Computed values

According to BLYP, HfTiZr4Ga4 [#83] has a density of states within about 0.4 eV of the Fermi level of 1.117 states/eV per atom and a largest spin moment on one atom of 0.000 μB.